First-principles data

Sc₆TeS₄ (space group C2/m) by DFT-PBEsol -> atomic volume 19.3 Å^3/atom
Ca₂Mg₃Ag(10-10) surface (space group P6₃/mmc), 5.3 Å thick film by DFT-HSE06 -> E_vac − E_F 2.96 eV
Ba₂MnCrP₄O₁₄ (space group P1) by DFT-PBEsol -> atomic volume 13.2 Å^3/atom
LaCN₂F(100) surface (space group Cmcm), 7.7 Å thick film by sX-LDA -> calculated E_gap 4.09 eV
Co3Ni3Si4 (space group Pmm2), Pd substituting for Ni (next to 2 Co, 3 Ni and 6 Si), 1 in 12 by DFT-r2SCAN -> cell parameter a 3.796 Å, b lattice parameter 4.780 Å, unit-cell parameter c 6.555 Å, ⟨d⟩ from the doped site to its 11 NNs 2.559 Å, lattice volume change on a per-atom basis 1.199 %
Zr2TiGeO8 (space group P2), Sb substituting for Ge, 1 in 4 by r²SCAN+rVV10 -> net spin magnetisation per cell 1 μ_B, maximum spin magnetic moment on a single atom 0.218 μ_B
BeZnTe2 (space group P-4m2), neutral Be vacancy, 32-atom cell by DFT-r2SCAN -> average outward displacement of the defect's nearest neighbors -0.002 Å, max. displacement of host atoms 0.070 Å
rhombohedral BiFeO3 (space group R3c), Na substituting for Fe, 1 in 8 by DFT-r2SCAN -> ΔE_sub 1.74 eV
Al₄GeSiO₁₀ (space group Amm2), N substitutional on O (N_O) (site 4 of 6), 1/30 substitution by DFT-HSE06 -> calculated widest DOS gap near the Fermi level E_F 3.324 eV, calculated energy of the lowest unoccupied state relative to the highest occupied state 3.324 eV, net spin magnetisation per cell 1 μ_B, maximum spin magnetic moment on a single atom 0.642 μ_B
Sb3AsN4O4 (space group P1) by mBJ -> average electron effective mass 0.75 m0
ScHf₄Rh₅(110) surface (space group P4/mmm), 9.2 Å thick film by DFT (LDA) (remark: doubtful: it includes the strain energy of another functional's geometry) -> γ_surf 1.96 J m⁻²
Ba₄Mg₅La (space group P4/mmm), neutral Ba antisite on the La site (Ba_La), periodic cell with 40 atoms by DFT-PBEsol -> near-Fermi-level density of states (DOS, window half-width ≈ 0.4 eV) 0.998 states/eV per atom
La₃AuS₆ (space group P-1) by EV93 -> calculated minimum direct energy gap 1.279 eV
YRh₂Zn₄(100) surface (space group P4₂/mnm), 11.0 Å thick film by optB88-vdW -> near-Fermi-level density of states (DOS, window half-width ≈ 0.2 eV) 0.360 states/eV per atom
CaMn₂SnO₆ (space group R3), Cd substitutional on Mn (Cd_Mn) (site 2 of 2), 1/8 substitution by DFT-HSE06 -> cell parameter a 5.269 Å, unit-cell parameter c 14.71 Å, ⟨d⟩ from the doped site to its 6 NNs 2.301 Å, lattice volume change on a per-atom basis 1.436 %
Mg₂AgInSe₄ (space group I-42m), Au substitutional on Mg (Au_Mg), 6.25% Au substitution by DFT-r2SCAN -> cell parameter a 6.093 Å, unit-cell parameter c 11.69 Å, ⟨d⟩ from the doped site to its 4 NNs 2.593 Å, lattice volume change on a per-atom basis -0.094 %
Chevrel-phase Mo₃Se₄, B substitutional on Se (B_Se) (3-fold site), 1/16 substitution by DFT-HSE06 (remark: doubtful: it includes the strain energy of another functional's geometry) -> ΔE_sub 3.37 eV
PH₄Br (space group P4/nmm), neutral vacant H site (Va_H), relative to the pure elements, supercell of 48 atoms by HSE06+D3(BJ) (remark: doubtful: it includes the strain energy of another functional's geometry) -> formation energy E_f 1.71 eV
LiC₂HO₂(010) surface (space group P-1), 4.7 Å thick film by PET-OMAD-S (machine-learned potential) -> γ_surf 0.29 J m⁻²
FrAsTeO₆ (space group P312), neutral Li interstitial (Liᵢ), relative to the pure elements, supercell of 27 atoms by DFT-HSE06 (remark: doubtful: it includes the strain energy of another functional's geometry) -> formation energy E_f 1.42 eV
Co₃PdFe (space group Cmcm) by DFT-r2SCAN -> calculated E_gap 0.00 eV
Bi2Sb3GaTe9 (space group Cm) by DFT (LDA) (remark: doubtful: it includes the strain energy of another functional's geometry) -> formation energy per atom -0.13 eV per atom
NiCu₅Al₂ (space group Fddd) by TM -> near-Fermi-level density of states (DOS, window half-width ≈ 0.4 eV) 0.378 states/eV per atom
Cu3In (space group I4/mmm), (100) surface, 7.6 Å film by DFT-r2SCAN -> average nearest-neighbor distance ⟨d_NN⟩ 2.575 Å, distance between the top and bottom atomic planes of the slab 6.367 Å, separation of the closest pair of atoms 2.547 Å